CdO (Fm-3m, cubic) by GGA-PBEsol => longitudinal speed of sound in a polycrystal 5.090 km/s, transverse speed of sound in a polycrystal 2.450 km/s, elastic Debye temperature 348.4 K; vs observed: Debye temperature 450 K
zinc-blende HgSe by WC => longitudinal speed of sound in a polycrystal 2.955 km/s, transverse speed of sound in a polycrystal 1.317 km/s, elastic Debye temperature 144.0 K; vs observed: Debye temperature 151 K (zincblende, from elastic constants, low-temperature limit)